DFT results

* OsZr2Si2 [P4/mbm, tetragonal], 189Os Mössbauer spectrum: r2SCAN Os IS (vs. 189Ir source) 0.11 mm/s, nuclear quadrupole coupling constant of osmium 0.11 mm/s, Vzz at the Os nucleus 0.152 ×10²¹ V/m², EFG asymmetry (Os) 0.00
* Os2GdCP [Cmcm, orthorhombic], 189Os Mössbauer spectrum: r2SCAN Os IS (vs. 189Ir source) 0.11 mm/s, nuclear quadrupole coupling constant of osmium -5.64 mm/s, Vzz at the Os nucleus -7.93 ×10²¹ V/m², EFG asymmetry (Os) 0.38
* PuOsB4 [Cmmm], 189Os Mössbauer spectrum: r2SCAN Os IS (vs. 189Ir source) -0.05 mm/s, nuclear quadrupole coupling constant of osmium -4.35 mm/s, Vzz at the Os nucleus -6.11 ×10²¹ V/m², EFG asymmetry (Os) 0.85
* EuOs4B4 [P42/n], 189Os Mössbauer spectrum: r2SCAN Os IS (vs. 189Ir source) -0.18 mm/s, nuclear quadrupole coupling constant of osmium 14.92 mm/s, Vzz at the Os nucleus 21.0 ×10²¹ V/m², EFG asymmetry (Os) 0.62
* Os2BaSi2 [Fddd, orthorhombic], 189Os Mössbauer spectrum: r2SCAN Os IS (vs. 189Ir source) -0.23 mm/s, nuclear quadrupole coupling constant of osmium 19.82 mm/s, Vzz at the Os nucleus 27.8 ×10²¹ V/m², EFG asymmetry (Os) 0.40
* Os2La2Ge2C [C2/m, monoclinic], 189Os Mössbauer spectrum: r2SCAN Os IS (vs. 189Ir source) -0.28 mm/s, nuclear quadrupole coupling constant of osmium -9.46 mm/s, Vzz at the Os nucleus -13.3 ×10²¹ V/m², EFG asymmetry (Os) 0.41
* OsYB2 [Pnma, orthorhombic], 189Os Mössbauer spectrum: r2SCAN Os IS (vs. 189Ir source) -0.04 mm/s, nuclear quadrupole coupling constant of osmium 11.79 mm/s, Vzz at the Os nucleus 16.6 ×10²¹ V/m², EFG asymmetry (Os) 0.76
* Al10Os2Yb [Cmcm, orthorhombic], 189Os Mössbauer spectrum: r2SCAN Os IS (vs. 189Ir source) 0.06 mm/s, nuclear quadrupole coupling constant of osmium 5.06 mm/s, Vzz at the Os nucleus 7.10 ×10²¹ V/m², EFG asymmetry (Os) 0.27
* OsLu2B6 [Pbam, orthorhombic], 189Os Mössbauer spectrum: r2SCAN Os IS (vs. 189Ir source) 0.00 mm/s, nuclear quadrupole coupling constant of osmium 4.62 mm/s, Vzz at the Os nucleus 6.49 ×10²¹ V/m², EFG asymmetry (Os) 0.80
* RbFeOsP2 [I-4m2], 189Os Mössbauer spectrum: r2SCAN Os IS (vs. 189Ir source) -0.21 mm/s, nuclear quadrupole coupling constant of osmium 9.87 mm/s, Vzz at the Os nucleus 13.9 ×10²¹ V/m², EFG asymmetry (Os) 0.00